Relaxed structures from a DFT study of Cl on Te's site at the Zn core of the 30° Shockley partial in ZnTe (F-43m)

They can include metastable forms and reference structures, such as a clean host or a free molecule. Learned potentials proposed many of the starting structures, and made any amorphous part.

The defect in the perfect supercell (ClTe287Zn288, charge +1), relaxed in r2SCAN:
576
Lattice="22.469 -21.184 0 22.469 21.184 0 0 0 17.2967" pbc="T T T"
Te 22.466 -18.54 0.001
Zn 24.966 -17.656 0.001
Te 17.476 -15.008 0.001
Te 24.965 -15.008 0.001
Zn 19.974 -14.124 0.001
Zn 27.462 -14.126 0.001
Te 12.483 -11.477 0.002
Te 19.973 -11.477 0.002
Te 27.463 -11.476 0.002
Zn 14.98 -10.593 0.002
Zn 22.469 -10.594 0.002
Zn 29.957 -10.6 0.002
Te 14.98 -7.946 0.002
Te 22.469 -7.946 0.002
Te 29.958 -7.946 0.002
Zn 9.987 -7.063 0.002
Zn 17.476 -7.062 0.002
Zn 24.963 -7.063 0.003
Zn 32.454 -7.094 0.022
Te 9.986 -4.415 0.001
Te 17.476 -4.415 0.002
Te 24.965 -4.415 0.003
Zn 4.993 -3.532 0.001
Zn 12.483 -3.533 0.002
Zn 19.971 -3.531 0.003
Zn 27.456 -3.527 0.005
Te 4.992 -0.884 0.001
Te 12.482 -0.884 0.002
Te 19.971 -0.883 0.003
Te 27.456 -0.882 0.006
Te 42.432 -0.887 0
Zn 0 -0.002 -0.001
Zn 7.49 -0.002 0.001
Zn 14.978 -0.002 0.002
Zn 22.465 -0.001 0.004
Zn 29.942 0.01 0.015
Zn 37.477 0.01 0.021
Te 7.489 2.648 0.001
Te 14.978 2.648 0.002
Te 22.467 2.647 0.003
Te 37.449 2.647 0.002
Te 29.955 2.651 0.006
Zn 9.986 3.529 0.001
Zn 17.474 3.529 0.002
Zn 24.962 3.531 0.004
Zn 32.448 3.533 0.005
Zn 39.95 3.532 0.002
Te 9.987 6.181 0.001
Te 17.474 6.181 0
Te 24.965 6.178 0.002
Te 32.455 6.177 0.003
Zn 12.482 7.06 -0.001
Zn 19.973 7.056 0.001
Zn 27.46 7.061 0.003
Zn 34.952 7.062 0.003
Te 12.482 9.718 0
Te 19.974 9.707 -0.001
Te 27.462 9.708 0.001
Zn 22.473 10.588 0
Zn 29.96 10.59 0.002
Te 22.471 13.237 -0.001
Te 29.959 13.237 0.001
Zn 24.971 14.121 0
Te 24.962 16.769 -0.001
Zn 34.737 -3.38 0.374
Te 16.219 9.726 2.148
Te 21.201 16.77 2.148
Zn 21.226 -17.65 2.164
Te 21.222 -15.005 2.164
Te 28.708 -15.009 2.164
Zn 16.23 -14.122 2.164
Zn 23.72 -14.123 2.164
Te 16.229 -11.476 2.164
Te 23.718 -11.476 2.164
Te 31.202 -11.48 2.165
Zn 11.235 -10.593 2.164
Zn 18.725 -10.592 2.164
Zn 26.213 -10.595 2.164
Te 33.694 -7.956 2.178
Te 11.235 -7.946 2.164
Te 18.725 -7.945 2.164
Te 26.214 -7.946 2.164
Zn 13.732 -7.063 2.164
Zn 21.22 -7.062 2.164
Zn 28.706 -7.066 2.169
Zn 36.18 -7.093 2.169
Te 6.24 -4.416 2.162
Te 13.731 -4.415 2.164
Te 21.221 -4.414 2.165
Te 28.701 -4.416 2.17
Te 36.223 -4.432 2.198
Zn 8.738 -3.533 2.163
Zn 16.227 -3.532 2.165
Zn 23.715 -3.531 2.167
Zn 31.18 -3.525 2.192
Zn 38.718 -3.504 2.168
Te 1.243 -0.885 2.161
Te 8.737 -0.885 2.163
Te 16.226 -0.884 2.164
Te 23.715 -0.884 2.167
Te 31.203 -0.881 2.17
Te 38.703 -0.872 2.178
Zn 3.744 -0.003 2.162
Zn 11.234 -0.002 2.163
Zn 18.722 -0.001 2.165
Zn 26.206 0.002 2.171
Zn 33.688 0.021 2.192
Zn 41.208 0.01 2.168
Te 3.742 2.645 2.163
Te 11.233 2.647 2.163
Te 18.722 2.648 2.164
Te 26.212 2.648 2.167
Te 33.702 2.656 2.17
Te 41.195 2.651 2.165
Zn 6.24 3.526 2.163
Zn 13.729 3.529 2.163
Zn 21.219 3.528 2.165
Zn 28.704 3.534 2.17
Zn 36.202 3.535 2.168
Te 13.729 6.181 2.161
Te 21.22 6.177 2.163
Te 28.709 6.179 2.166
Te 36.201 6.178 2.164
Zn 8.735 7.053 2.165
Zn 16.222 7.069 2.156
Zn 23.717 7.059 2.164
Zn 31.206 7.061 2.166
Te 23.718 9.707 2.162
Te 31.208 9.707 2.164
Zn 11.228 10.572 2.169
Zn 18.724 10.586 2.158
Zn 26.215 10.59 2.164
Te 18.724 13.239 2.158
Te 26.215 13.238 2.162
Zn 21.225 14.122 2.158
Zn 28.713 14.12 2.163
Zn 23.708 17.652 2.155
Te 22.47 -18.536 4.326
Zn 24.968 -17.654 4.326
Te 17.477 -15.004 4.327
Te 24.965 -15.007 4.326
Zn 19.975 -14.121 4.326
Zn 27.462 -14.127 4.327
Te 12.484 -11.476 4.326
Te 19.974 -11.475 4.326
Te 27.46 -11.478 4.327
Zn 14.981 -10.592 4.326
Zn 22.47 -10.592 4.326
Zn 29.954 -10.599 4.329
Te 14.98 -7.945 4.326
Te 22.469 -7.945 4.327
Te 29.953 -7.948 4.33
Zn 9.987 -7.063 4.326
Zn 17.477 -7.062 4.327
Zn 24.964 -7.063 4.328
Zn 32.441 -7.065 4.341
Te 9.985 -4.416 4.326
Te 17.477 -4.414 4.327
Te 24.964 -4.415 4.33
Te 32.452 -4.415 4.335
Te 39.945 -4.414 4.32
Zn 4.99 -3.533 4.322
Zn 12.482 -3.533 4.326
Zn 19.973 -3.531 4.329
Zn 27.454 -3.529 4.338
Te 4.99 -0.885 4.324
Te 12.481 -0.884 4.326
Te 19.971 -0.882 4.328
Te 27.46 -0.883 4.331
Te 34.952 -0.881 4.335
Te 42.444 -0.882 4.327
Zn 0.006 0.002 4.326
Zn 7.489 -0.004 4.325
Zn 14.977 -0.002 4.326
Zn 22.466 -0.001 4.33
Zn 29.951 0.004 4.338
Zn 37.446 0.013 4.34
Te 7.488 2.645 4.325
Te 14.977 2.648 4.325
Te 22.468 2.647 4.327
Te 29.957 2.648 4.331
Te 37.45 2.653 4.329
Zn 9.984 3.525 4.326
Zn 17.472 3.532 4.323
Zn 24.962 3.53 4.33
Zn 32.45 3.535 4.337
Zn 39.949 3.536 4.328
Te 9.984 6.175 4.326
Te 17.471 6.184 4.319
Te 24.965 6.177 4.327
Te 32.456 6.178 4.329
Zn 12.48 7.052 4.326
Zn 19.97 7.059 4.323
Zn 27.461 7.061 4.329
Zn 34.953 7.062 4.327
Te 12.481 9.704 4.328
Te 19.97 9.709 4.32
Te 27.462 9.708 4.326
Zn 14.976 10.584 4.322
Zn 22.469 10.59 4.322
Zn 29.96 10.589 4.327
Te 14.979 13.238 4.32
Te 22.467 13.24 4.32
Te 29.959 13.236 4.326
Zn 17.478 14.119 4.32
Zn 24.967 14.122 4.322
Te 24.957 16.77 4.318
Zn 19.978 17.656 4.322
Zn 34.94 -3.524 4.363
Zn 21.225 -17.651 6.488
Te 21.222 -15.005 6.488
Te 28.709 -15.008 6.488
Zn 16.23 -14.12 6.489
Zn 23.719 -14.123 6.488
Te 16.229 -11.475 6.489
Te 23.717 -11.476 6.489
Te 31.204 -11.479 6.489
Zn 11.235 -10.594 6.489
Zn 18.726 -10.591 6.489
Zn 26.212 -10.595 6.489
Te 11.235 -7.947 6.488
Te 18.726 -7.944 6.489
Te 26.212 -7.946 6.49
Te 33.701 -7.949 6.49
Zn 13.732 -7.063 6.488
Zn 21.221 -7.061 6.489
Zn 28.703 -7.064 6.492
Zn 36.193 -7.067 6.481
Te 6.236 -4.415 6.486
Te 13.73 -4.415 6.488
Te 21.223 -4.413 6.491
Te 28.711 -4.416 6.495
Te 36.203 -4.417 6.503
Zn 8.735 -3.534 6.487
Zn 16.227 -3.532 6.489
Zn 23.719 -3.531 6.495
Zn 31.199 -3.527 6.5
Zn 38.698 -3.524 6.481
Te 1.249 -0.884 6.487
Te 8.735 -0.886 6.488
Te 16.225 -0.883 6.488
Te 23.718 -0.884 6.492
Te 31.206 -0.883 6.496
Te 38.7 -0.881 6.49
Zn 3.748 -0.001 6.487
Zn 11.232 -0.005 6.488
Zn 18.72 0.001 6.488
Zn 26.211 0 6.495
Zn 33.697 0.004 6.5
Zn 41.199 0.006 6.488
Te 3.745 2.646 6.488
Te 11.232 2.644 6.488
Te 26.213 2.647 6.492
Te 33.705 2.647 6.495
Te 41.195 2.65 6.488
Te 18.72 2.651 6.487
Zn 6.242 3.527 6.488
Zn 13.728 3.525 6.488
Zn 21.217 3.529 6.488
Zn 28.708 3.53 6.495
Zn 36.199 3.537 6.491
Te 13.729 6.175 6.487
Te 21.218 6.178 6.485
Te 28.711 6.176 6.491
Te 36.201 6.18 6.489
Zn 8.736 7.054 6.488
Zn 16.225 7.055 6.485
Zn 23.715 7.06 6.487
Zn 31.207 7.058 6.494
Te 16.227 9.707 6.482
Te 23.715 9.709 6.484
Te 31.208 9.704 6.49
Zn 11.229 10.582 6.488
Zn 18.724 10.587 6.483
Zn 26.213 10.591 6.487
Te 18.724 13.238 6.479
Te 26.213 13.239 6.485
Zn 21.224 14.121 6.482
Zn 28.711 14.121 6.487
Te 21.221 16.769 6.481
Zn 23.721 17.653 6.484
Te 22.47 -18.536 8.65
Zn 24.968 -17.654 8.65
Zn 29.955 -10.598 8.649
Zn 9.987 -7.063 8.65
Zn 32.447 -7.067 8.647
Te 9.984 -4.416 8.649
Te 39.952 -4.417 8.635
Zn 4.992 -3.533 8.649
Zn 12.481 -3.533 8.65
Te 42.444 -0.882 8.647
Zn 0.006 0.002 8.649
Zn 37.45 0.008 8.647
Zn 39.949 3.536 8.649
Te 9.984 6.175 8.65
Te 17.472 6.18 8.649
Te 24.963 6.178 8.649
Zn 12.48 7.052 8.649
Zn 19.971 7.057 8.648
Te 12.481 9.704 8.648
Te 19.972 9.707 8.644
Te 27.461 9.709 8.649
Zn 14.977 10.579 8.643
Zn 22.47 10.589 8.647
Zn 29.959 10.591 8.65
Te 14.983 13.232 8.635
Te 22.47 13.239 8.644
Te 29.958 13.238 8.649
Zn 17.48 14.118 8.64
Zn 24.969 14.122 8.647
Te 24.962 16.77 8.649
Zn 19.982 17.657 8.643
Te 17.478 -15.004 8.65
Te 24.965 -15.007 8.65
Zn 19.975 -14.121 8.65
Zn 27.462 -14.126 8.65
Te 12.484 -11.477 8.651
Te 19.974 -11.475 8.651
Te 27.461 -11.477 8.651
Zn 14.98 -10.593 8.651
Zn 22.47 -10.592 8.651
Te 14.98 -7.946 8.651
Te 22.47 -7.944 8.652
Te 29.956 -7.948 8.651
Zn 17.476 -7.062 8.651
Zn 24.964 -7.061 8.653
Te 17.476 -4.414 8.651
Te 24.974 -4.414 8.657
Te 32.458 -4.418 8.659
Zn 19.971 -3.53 8.651
Zn 27.469 -3.531 8.662
Zn 34.944 -3.526 8.659
Te 4.991 -0.885 8.65
Te 12.481 -0.885 8.65
Te 19.97 -0.882 8.65
Te 27.464 -0.884 8.657
Te 34.956 -0.885 8.659
Zn 7.489 -0.004 8.65
Zn 14.977 -0.003 8.651
Zn 22.465 0 8.651
Zn 29.956 0 8.658
Te 7.488 2.645 8.65
Te 14.977 2.647 8.651
Te 22.466 2.648 8.65
Te 29.96 2.645 8.657
Te 37.45 2.65 8.651
Zn 9.985 3.525 8.65
Zn 17.472 3.53 8.65
Zn 24.961 3.531 8.651
Zn 32.457 3.522 8.662
Te 32.458 6.169 8.656
Zn 27.459 7.062 8.65
Zn 34.951 7.061 8.652
Zn 21.226 -17.651 10.811
Te 21.222 -15.005 10.812
Te 28.709 -15.008 10.813
Zn 16.229 -14.123 10.813
Zn 23.72 -14.123 10.813
Te 16.228 -11.477 10.813
Te 23.719 -11.475 10.813
Te 31.205 -11.479 10.811
Zn 11.235 -10.593 10.812
Zn 18.725 -10.593 10.813
Zn 26.215 -10.594 10.813
Te 33.701 -7.952 10.807
Te 11.235 -7.946 10.812
Te 18.725 -7.946 10.813
Te 26.216 -7.944 10.814
Zn 13.731 -7.063 10.812
Zn 21.22 -7.062 10.813
Zn 28.708 -7.062 10.811
Zn 36.192 -7.083 10.782
Te 6.239 -4.415 10.812
Te 13.73 -4.415 10.812
Te 21.221 -4.414 10.813
Te 28.731 -4.414 10.826
Te 36.226 -4.433 10.811
Zn 8.738 -3.533 10.812
Zn 16.226 -3.532 10.813
Zn 23.715 -3.531 10.814
Zn 31.227 -3.53 10.828
Zn 38.713 -3.518 10.783
Te 1.245 -0.884 10.812
Te 8.737 -0.885 10.812
Te 16.226 -0.884 10.813
Te 23.714 -0.883 10.814
Te 31.211 -0.887 10.824
Te 38.702 -0.88 10.807
Zn 3.746 -0.002 10.812
Zn 11.234 -0.003 10.813
Zn 18.721 -0.001 10.813
Zn 26.206 0.002 10.814
Zn 33.708 -0.021 10.827
Zn 41.203 0.007 10.806
Te 3.743 2.646 10.813
Te 11.233 2.647 10.813
Te 18.721 2.649 10.812
Te 26.211 2.648 10.814
Te 33.71 2.627 10.826
Te 41.195 2.649 10.811
Zn 6.241 3.527 10.812
Zn 13.729 3.527 10.813
Zn 21.218 3.529 10.812
Zn 28.704 3.534 10.813
Zn 36.199 3.531 10.811
Te 13.729 6.179 10.813
Te 21.219 6.178 10.81
Te 28.709 6.179 10.813
Te 36.2 6.175 10.814
Zn 8.736 7.054 10.811
Zn 16.225 7.059 10.813
Zn 23.716 7.06 10.811
Zn 31.206 7.06 10.813
Te 16.226 9.713 10.811
Te 23.717 9.708 10.809
Te 31.207 9.706 10.812
Zn 11.23 10.579 10.807
Zn 18.728 10.581 10.807
Zn 26.215 10.591 10.811
Te 18.732 13.233 10.798
Te 26.214 13.239 10.81
Zn 21.231 14.12 10.807
Zn 28.712 14.121 10.811
Te 21.215 16.769 10.811
Zn 23.718 17.653 10.812
Te 39.936 -4.433 12.947
Zn 34.969 -3.544 12.925
Te 14.993 13.253 12.947
Te 22.467 -18.538 12.974
Zn 24.967 -17.655 12.975
Te 17.476 -15.009 12.975
Te 24.966 -15.007 12.975
Zn 19.974 -14.124 12.975
Zn 27.463 -14.126 12.975
Te 12.483 -11.478 12.975
Te 19.973 -11.477 12.975
Te 27.464 -11.476 12.976
Zn 14.98 -10.593 12.974
Zn 22.469 -10.594 12.975
Zn 29.959 -10.598 12.974
Te 14.98 -7.946 12.974
Te 22.47 -7.945 12.975
Te 29.959 -7.946 12.975
Zn 9.987 -7.063 12.974
Zn 17.476 -7.062 12.975
Zn 24.964 -7.063 12.975
Zn 32.447 -7.075 12.959
Te 9.985 -4.415 12.974
Te 17.476 -4.415 12.975
Te 24.967 -4.414 12.976
Te 32.493 -4.424 13.009
Zn 4.994 -3.532 12.974
Zn 12.482 -3.533 12.975
Zn 19.971 -3.531 12.975
Zn 27.458 -3.529 12.974
Te 4.992 -0.884 12.974
Te 12.482 -0.884 12.975
Te 19.97 -0.883 12.975
Te 27.456 -0.883 12.977
Te 34.974 -0.916 13.009
Te 42.436 -0.886 12.973
Zn 0.002 0 12.975
Zn 7.49 -0.002 12.975
Zn 14.978 -0.002 12.975
Zn 22.465 0 12.976
Zn 29.943 0.009 12.97
Zn 37.457 0.011 12.959
Te 7.489 2.647 12.975
Te 14.978 2.647 12.975
Te 22.466 2.647 12.975
Te 37.449 2.646 12.975
Te 29.955 2.651 12.977
Zn 9.986 3.528 12.975
Zn 17.473 3.529 12.975
Zn 24.961 3.531 12.975
Zn 32.451 3.532 12.974
Zn 39.95 3.531 12.973
Te 9.986 6.18 12.975
Te 17.474 6.181 12.974
Te 24.964 6.178 12.974
Te 32.456 6.175 12.976
Zn 12.481 7.057 12.975
Zn 19.973 7.056 12.973
Zn 27.46 7.061 12.975
Zn 34.951 7.061 12.975
Te 12.482 9.714 12.973
Te 19.974 9.706 12.97
Te 27.462 9.708 12.973
Zn 14.977 10.584 12.974
Zn 22.473 10.588 12.972
Zn 29.959 10.59 12.974
Te 22.472 13.237 12.97
Te 29.959 13.238 12.973
Zn 17.504 14.101 12.962
Zn 24.971 14.121 12.972
Te 24.962 16.769 12.973
Zn 19.977 17.656 12.974
Cl 36.311 -4.491 14.939
Zn 21.215 -17.663 15.136
Te 21.217 -15.015 15.136
Te 28.716 -15 15.136
Zn 16.229 -14.123 15.136
Zn 23.715 -14.128 15.136
Te 16.228 -11.477 15.136
Te 23.717 -11.479 15.137
Te 31.221 -11.459 15.136
Zn 11.235 -10.593 15.136
Zn 18.725 -10.593 15.136
Zn 26.212 -10.596 15.137
Te 11.235 -7.946 15.136
Te 18.725 -7.946 15.137
Te 26.215 -7.946 15.138
Te 33.719 -7.899 15.134
Zn 13.732 -7.063 15.136
Zn 21.22 -7.062 15.137
Zn 28.707 -7.065 15.136
Zn 36.222 -7.105 15.092
Te 6.24 -4.415 15.136
Te 13.731 -4.415 15.136
Te 21.221 -4.414 15.137
Te 28.71 -4.415 15.139
Zn 8.738 -3.533 15.136
Zn 16.227 -3.532 15.137
Zn 23.715 -3.531 15.138
Zn 31.186 -3.505 15.124
Zn 38.738 -3.541 15.092
Te 1.247 -0.884 15.135
Te 8.737 -0.884 15.136
Te 16.226 -0.884 15.137
Te 23.714 -0.883 15.138
Te 31.19 -0.873 15.141
Te 38.658 -0.915 15.133
Zn 3.748 0.001 15.136
Zn 11.234 -0.003 15.137
Zn 18.721 -0.001 15.137
Zn 26.206 0.003 15.139
Zn 33.67 0.009 15.123
Zn 41.183 -0.021 15.134
Te 3.746 2.649 15.136
Te 11.233 2.647 15.136
Te 18.722 2.648 15.137
Te 26.21 2.648 15.138
Te 33.703 2.646 15.138
Te 41.182 2.627 15.136
Zn 6.244 3.533 15.136
Zn 13.73 3.527 15.136
Zn 21.218 3.528 15.137
Zn 28.703 3.534 15.139
Zn 36.201 3.533 15.135
Te 13.73 6.18 15.136
Te 21.22 6.177 15.135
Te 28.709 6.179 15.137
Te 36.2 6.175 15.137
Zn 8.744 7.068 15.136
Zn 16.226 7.059 15.136
Zn 23.717 7.059 15.136
Zn 31.205 7.061 15.137
Te 16.228 9.715 15.133
Te 23.718 9.707 15.134
Te 31.207 9.707 15.136
Zn 11.25 10.606 15.135
Zn 18.731 10.581 15.133
Zn 26.216 10.59 15.136
Te 18.732 13.234 15.131
Te 26.215 13.238 15.134
Zn 21.233 14.118 15.132
Zn 28.713 14.121 15.136
Te 21.214 16.767 15.133
Zn 23.719 17.654 15.135
Te 32.416 -4.433 17.295
Te 39.897 -4.424 17.279
Te 34.955 -0.841 17.294
Zn 14.97 10.607 17.281
Te 14.972 13.286 17.28
Zn 17.493 14.109 17.291
Zn 19.953 17.654 17.28
